the reaction Rh(cod)(Cp)* → Rh(cyclo[CCH2CH2CHCHCH2CH2CH])(Cp)* + H* on Rh(211) precovered with 11.2 H per nm², 1.78 nm² cell, cod: 1,5-cyclooctadiene / RPBE//rev-vdW-DF2 (remark: the barrier may be too high, as the path starts above the reactants' lowest state) / transition-state energy relative to the gas-phase reactant 2.38 eV / ΔΔE_TS (covered − clean, each vs. gas phase) 1.84 eV